| Compound | Theory | net Bader charge of the adsorbate [e] | Adsorption-induced work function shift Δφ for a surface area of 1.07 nm² per adsorbate [eV] | top harmonic vibrational frequency of the adsorbed species [1/cm] |
|---|---|---|---|---|
| Mo(OH) adsorbate on the Si termination of hexagonal MoSi2(10-11) | rev-vdW-DF2 | 0.09 | -0.25 | 3677 |